First-principles data

crystal & functional & ΔE_v (NiF2 relative to TiO2) [eV] & ΔE_c (NiF2 relative to TiO2) [eV] \\
\hline
NiF2(100)/TiO2(101) (I4_1/amd) junction & r2SCAN+rVV10 with HSE06 band edges & -0.333 & 2.06 \\